First-principles data

Calculations on triclinic PtSi$_{3}$P$_{2}$ (P1, #1) with r2SCAN+rVV10 with independent particles and HSE06's gap, where absorption reaches 1 per μm (remark: by direct transitions alone, 0.76 eV above the indirect gap) yield a photon energy at which the absorption coefficient reaches 1 μm⁻¹ of 1.78 eV.

Calculations on cubic Ge$_{23}$Si$_{4}$ (Fd-3m, #227) (gap: HSE06, wavelength: 589, thickness: 500) with r2SCAN+rVV10 with independent particles and HSE06's gap, where absorption reaches 1 per μm (remark: by direct transitions alone, 0.27 eV above the indirect gap) yield a photon energy at which the absorption coefficient reaches 1 μm⁻¹ of 1.29 eV.

Calculations on orthorhombic gallium monoxide (Cmc2$_{1}$, #36) with r2SCAN+rVV10 with independent particles and HSE06's gap, where absorption reaches 1 per μm yield a photon energy at which the absorption coefficient reaches 1 μm⁻¹ of 2.98 eV.

With r2SCAN+rVV10 with independent particles and HSE06's gap, where absorption reaches 1 per μm, we obtain for hexagonal ordered RbZnAs$_{0.5}$P$_{0.5}$ (P-6m2, #187) a photon energy at which the absorption coefficient reaches 1 μm⁻¹ of 1.25 eV.

Calculations on ScSBr (Pmmn) (gap: G0W0, wavelength: 589, thickness: 500) with r2SCAN with independent particles and G0W0's gap, where absorption reaches 1 per μm (remark: by direct transitions alone, 0.20 eV above the indirect gap) yield a photon energy at which the absorption coefficient reaches 1 μm⁻¹ of 4.10 eV.

With r2SCAN+rVV10 with independent particles and HSE06's gap, where absorption reaches 1 per μm, we obtain for PbSn(OH)4 (C2) (gap: HSE06, wavelength: 589, thickness: 500) a photon energy at which the absorption coefficient reaches 1 μm⁻¹ of 3.96 eV.

Calculations on monoclinic ordered GeI$_{0.5}$Cl$_{1.5}$ (Pm, #6) (gap: HSE06, wavelength: 589, thickness: 500) with r2SCAN with independent particles and HSE06's gap, where absorption reaches 1 per μm (remark: by direct transitions alone, 0.08 eV above the indirect gap) yield a photon energy at which the absorption coefficient reaches 1 μm⁻¹ of 1.76 eV.

Calculations on monoclinic InTaOBr$_{4}$ (C2, #5) with r2SCAN+rVV10 with independent particles and HSE06's gap, where absorption reaches 1 per μm (remark: by direct transitions alone, 0.48 eV above the indirect gap) yield a photon energy at which the absorption coefficient reaches 1 μm⁻¹ of 1.92 eV.